First-principles data

Calculations on Fe substituting for Ga (next to 3 As and 1 P) in Ga6P3As2Sb [P3m1] (16.7% Fe) with WC (remark: doubtful: the moment doesn't fit the electron count, so bands are partly filled on this k-mesh) yield a net μ_spin per cell of 3.173 μ_B and a maximum atom-resolved spin moment of 2.678 μ_B.
Calculations on the neutral Ge vacancy in a sheet of germanium carbide (simulation box of 32 atoms) with DFT (PBE) yield a net μ_spin per cell of 4 μ_B and a maximum atom-resolved spin moment of 1.018 μ_B.
With DFT (PBE), we obtain for the neutral Zr vacancy in monoclinic zirconia (simulation box of 24 atoms) (remark: doubtful: the moment doesn't fit the electron count, so bands are partly filled on this k-mesh) a net μ_spin per cell of 2.3 μ_B and a maximum atom-resolved spin moment of 0.706 μ_B.
With WC, we obtain for the neutral P vacancy in tetragonal KNiPS4 [P42/mnm] (simulation box of 28 atoms) a net μ_spin per cell of 1 μ_B and a maximum atom-resolved spin moment of 0.535 μ_B.